Task: estimate the DFT (LDA) result for Ba2PdO4 (Cmmm).
Answer: Hill-averaged shear modulus GH 36.77 GPa, Young's modulus E in the Hill approximation 97.59 GPa, ν_VRH 0.327, polycrystalline longitudinal sound velocity 4.995 km/s, polycrystalline transverse sound velocity 2.533 km/s and θD from elastic constants 320.0 K

Q: What does DFT-PBEsol give for In4GaAsP4 (Imm2)?
A: The electron effective mass m* is 0.04 m₀.